Computed values

crystal & symmetry & case & theory & result \\
\hline
WC & P-6m2 & fluorine trapped by the tungsten vacancy, F coordinated by 2 W and 6 C & DFT (r2SCAN) & nearest F–W separation 2.00 Å; nearest F–C separation 2.26 Å; off-centre distance of fluorine from the closest ideal tungsten site (vacated) 1.22 Å \\
F in bcc W (at the Σ13 (510)[001] STGB) & - & interstitial impurity, 1.3 impurity atoms per nm² & DFT (r2SCAN) & nearest-neighbour F–W spacing (minimum) 2.11 Å; QTAIM (Bader) atomic charge of the F solute -0.83 e; dilation normal to the GB plane relative to the clean GB 0.16 Å \\